DFT results

clean (0001) surface of ruthenium, tricarbonyl(trimethylenemethane)ruthenium adsorbed on a full inhibitor layer of acetone (bound by acetone → C3H5O* + ½ H2; 4.4 per nm²), less one molecule per cell,, at a gas pressure of 10 Pa, in a 1.57 nm² simulation cell by transition-state theory on r2SCAN+rVV10 (remark: not checked against measurements; it binds more strongly between the inhibitors; with estimated vibrations) -> log10(θ) at adsorption-desorption equilibrium for the intact molecule, 250 °C, reactions ignored -7.9
a-HfO2 with 6.7 F/nm², reaction MoO2Cl2 → MoO2Cl* + Cl* at a full inhibitor layer of (dimethylamino)trimethylsilane (bound by SiMe3(NMe2) + F* → C2H6N* + SiC3H9F; 2.5 per nm²), at a gas pressure of 10 Pa, in a 1.19 nm² simulation cell by transition-state theory on optB88-vdW//r2SCAN+rVV10 (remark: not checked against measurements; from a constrained structure, not a true saddle; one patch of a glass that a learned potential made; the slab has a lower form; with estimated vibrations) -> log10 of the first-order rate constant for reaction of the adsorbed species, in s⁻¹, at 400 °C 9.1
clean (110) surface of tungsten, MoCl5 adsorbed on a full inhibitor layer of aniline (bound by aniline → C6H6N* + ½ H2; 2.7 per nm²), less one molecule per cell,, 1.48 nm² surface unit cell by r2SCAN+rVV10 (remark: not checked against measurements) -> adsorption energy for molecular (undissociated) adsorption, negative if favorable -5.21 eV
clean (100) surface of copper, tricarbonyl(trimethylenemethane)ruthenium adsorbed on a full inhibitor layer of butanethiol (bound by BuSH → C4H9S* + ½ H2; 5.9 per nm²), less one molecule per cell,, 1.01 nm² surface unit cell by transition-state theory on optB88-vdW//r2SCAN+rVV10 (remark: not checked against measurements; the reference layer relaxed to a lower form; with estimated vibrations) -> log10 of the first-order rate constant for molecular desorption in s⁻¹ at 150 °C 12.4
amorphous SiO2 with 4.1 OH per nm², reaction O-H* + Mo(MeCp)(CO)2(NO) → O-Mo(CO)2(NO)* + MeCpH (Mo(MeCp)(CO)2(NO) = dicarbonyl(methylcyclopentadienyl)(nitrosyl)molybdenum) at a full inhibitor layer of bis(dimethylamino)dimethylsilane (bound by SiMe2(NMe2)2 + H* → SiC4H12N* + C2H7N; 2.1 per nm²), 1.45 nm² cell, gas at 10 Pa by transition-state theory on HSE06-D3(BJ)//r2SCAN+rVV10 (remark: not checked against measurements; from a constrained structure, not a true saddle; one patch of a glass that a learned potential made; the slab has a lower form; with estimated vibrations) -> log10(r_net / s⁻¹) per site at 150 °C, competing reactions neglected -16.0, log10(r_net / s⁻¹) per site at 250 °C, competing reactions neglected -13.2, log10(r_net / s⁻¹) per site at 350 °C, competing reactions neglected -11.2
clean TiN(100), reaction Ru(acac)2(CO)2 → C12H13O6Ru* + H* (by C-H scission, with the H going to the surface's N; Ru(acac)2(CO)2 = bis(acetylacetonato)dicarbonylruthenium) at a full inhibitor layer of butanethiol (bound by BuSH → C4H9S* + ½ H2; 5.6 per nm²), less one molecule per cell,, at a gas pressure of 10 Pa, in a 1.78 nm² simulation cell by transition-state theory on r2SCAN+rVV10 (remark: not checked against measurements; from a constrained structure, not a true saddle; its electronic state is in doubt; the reference layer relaxed to a lower form; with estimated vibrations) -> log10 of the frequency factor for reaction of the adsorbed molecule in s⁻¹ at 250 °C 9.7, log10 of the first-order rate constant for reaction of the adsorbed species, in s⁻¹, at 250 °C -33.9